Crystal; Case; Functional; Remark; Result
Cu(100) (clean surface); ordered monolayer of the phosphonic acid C10H6F17O3P (R-PO(OH)2 → RPO3H* + ½ H2, R = 1H,1H,2H,2H-perfluorodecyl), 3.16 molecules per nm², 1 per cell; optB88-vdW on rev-vdW-DF2 geometries; not checked against measurements; ΔE_rxn per molecule (vs uncoated surface + gas, negative if favourable) -2.74 eV
anatase-type TiO2 with a clean exposed (101) plane; ordered monolayer of the thiol C4H10S (R-SH → RS* + H*, R = butyl, H* on a surface anion), 2.58 molecules per nm², 1 per cell; rev-vdW-DF2; "not checked against measurements; protons moved, so the layer isn't quite the equation's product"; "ΔE_rxn per molecule (vs uncoated surface + gas, negative if favourable) -1.10 eV; area-normalised energy of reaction between the uncoated substrate and the vapour (negative when exothermic) -2.9 eV/nm²"
Mo(110) (clean surface); ordered monolayer of the carboxylic acid C12H24O2 (R-COOH → RCOO* + ½ H2, R = undecyl), 4.09 molecules per nm², 2 per cell; BEEF-vdW on rev-vdW-DF2 geometries; "not checked against measurements; a carboxylate has bent over, and binds through its carbon too"; ΔE_rxn per molecule (vs uncoated surface + gas, negative if favourable) -2.35 eV
clean (001) surface of monoclinic WO3; ordered monolayer of the sulfonic acid C12H26O3S (R-SO3H → RSO3* + H*, R = dodecyl, H* on a surface anion), 1.84 molecules per nm², 1 per cell; optB88-vdW on rev-vdW-DF2 geometries; "not checked against measurements; protons moved, so the layer isn't quite the equation's product"; ΔE_rxn per molecule (vs uncoated surface + gas, negative if favourable) -2.60 eV
H/Si(100)-(2×1) (1 H on each dimer atom); ordered monolayer of the alkene C8H3F5 (Si-H* + R-CH=CH2 → Si-CH2CH2R*, R = pentafluorophenyl), 3.38 molecules per nm², 2 per cell; BEEF-vdW on rev-vdW-DF2 geometries; not checked against measurements; ΔE_rxn per molecule (vs uncoated surface + gas, negative if favourable) -1.67 eV
clean Cu2O(111); ordered monolayer of the carboxylic acid C3H6O2 (R-COOH → RCOO* + H*, R = ethyl, H* on a surface anion), 4.84 molecules per nm², 3 per cell; BEEF-vdW on rev-vdW-DF2 geometries; "not checked against measurements; a non-stoichiometric surface may be more stable; not every molecule is bonded to the surface; protons moved, so the layer isn't quite the equation's product; includes a rearrangement of the surface"; ΔE_rxn per molecule (vs uncoated surface + gas, negative if favourable) -1.18 eV
Co(0001) (clean surface); ordered monolayer of the amine C6H7N (R-NH2 → RNH2*, R = phenyl), 3.81 molecules per nm², 2 per cell; BEEF-vdW on rev-vdW-DF2 geometries; not checked against measurements; "ΔE_rxn per molecule (vs uncoated surface + gas, negative if favourable) -0.59 eV; Φ_bare 5.14 eV"
clean (001) surface of monoclinic HfO2; ordered monolayer of the phosphonic acid C8H19O3P (R-PO(OH)2 → RPO3H* + H*, R = octyl, H* on a surface anion), 3.79 molecules per nm², 1 per cell; optB88-vdW on rev-vdW-DF2 geometries; not checked against measurements; ΔE_rxn per molecule (vs uncoated surface + gas, negative if favourable) -4.38 eV
Al2O3(0001) (α phase, clean surface); ordered monolayer of the amine C8H19N (R-NH2 → RNH2*, R = octyl), 5.11 molecules per nm², 1 per cell; rev-vdW-DF2; not checked against measurements; "ΔE_rxn per molecule (vs uncoated surface + gas, negative if favourable) -2.03 eV; area-normalised energy of reaction between the uncoated substrate and the vapour (negative when exothermic) -10.4 eV/nm²"
clean TiN(100); ordered monolayer of the phosphonic acid C18H39O3P (R-PO(OH)2 → RPO3* + H2, R = octadecyl), 3.2 molecules per nm², 2 per cell; optB88-vdW on rev-vdW-DF2 geometries; not checked against measurements; ΔE_rxn per molecule (vs uncoated surface + gas, negative if favourable) -5.28 eV
H/Ge(100)-(2×1) (1 H on each dimer atom); ordered monolayer of the alkyne C20H38 (Ge-H* + R-C≡CH → Ge-CH=CHR*, R = octadecyl), 3.13 molecules per nm², 1 per cell; rev-vdW-DF2; not checked against measurements; "ΔE_rxn per molecule (vs uncoated surface + gas, negative if favourable) -3.39 eV; area-normalised energy of reaction between the uncoated substrate and the vapour (negative when exothermic) -10.6 eV/nm²"
Ag(111) (clean surface); ordered monolayer of the phosphonic acid C18H39O3P (R-PO(OH)2 → RPO3H* + ½ H2, R = octadecyl), 3.47 molecules per nm², 1 per cell; r2SCAN+rVV10 on rev-vdW-DF2 geometries; not checked against measurements; "ΔE_rxn per molecule (vs uncoated surface + gas, negative if favourable) -2.78 eV; Φ_bare 4.57 eV"
Au(111) (clean surface); ordered monolayer of the thiol C6HF5S (R-SH → RS* + ½ H2, R = pentafluorophenyl), 3.92 molecules per nm², 2 per cell; optB88-vdW on rev-vdW-DF2 geometries; "not checked against measurements; without the metal adatoms that real thiolates bind; without the herringbone reconstruction"; ΔE_rxn per molecule (vs uncoated surface + gas, negative if favourable) -0.78 eV
W(110) (clean surface); ordered monolayer of the carboxylic acid C13H10O2 (R-COOH → RCOO* + ½ H2, R = biphenyl-4-yl), 4.72 molecules per nm², 2 per cell; optB88-vdW on rev-vdW-DF2 geometries; not checked against measurements; ΔE_rxn per molecule (vs uncoated surface + gas, negative if favourable) -3.19 eV
α-SiO2(0001) (quartz) bearing 9.7 geminal Si-OH groups per nm²; ordered monolayer of the aminosilane C14H16F17NSi (O-H* + R-SiMe2(NMe2) → O-SiMe2R* + HNMe2, R = 1H,1H,2H,2H-perfluorodecyl), 1.95 molecules per nm², 2 per cell; r2SCAN+rVV10 on rev-vdW-DF2 geometries; not checked against measurements; ΔE_rxn per molecule (vs uncoated surface + gas, negative if favourable) -1.29 eV
Ru(0001) (clean surface); ordered monolayer of the sulfonic acid C8H18O3S (R-SO3H → RSO3* + ½ H2, R = octyl), 4.54 molecules per nm², 2 per cell; BEEF-vdW on rev-vdW-DF2 geometries; not checked against measurements; "ΔE_rxn per molecule (vs uncoated surface + gas, negative if favourable) -1.78 eV; Φ_bare 5.23 eV"
Pt(111) (clean surface); ordered monolayer of the thiol C18H38S (R-SH → RS* + ½ H2, R = octadecyl), 3.75 molecules per nm², 1 per cell; BEEF-vdW on rev-vdW-DF2 geometries; not checked against measurements; "ΔE_rxn per molecule (vs uncoated surface + gas, negative if favourable) -2.36 eV; Φ_bare 5.90 eV"